wurtzite GaN, native N interstitial, charge +2, spin 1/2, about C1 symmetry, nucleus: Ga with 4 N at 1.87 to 2.12 Å, 2.12 Å from the atom with the most spin
functional: r2SCAN on HSE06 geometries
remark: the isotropic part lacks core polarization; in a test radical the isotropic part was over 25% off the all-electron value
isotropic hf interaction constant a of ⁶⁹Ga: -2.28 MHz
axial hyperfine coupling constant b of ⁶⁹Ga (with A∥ = a + 2b): 2.00 MHz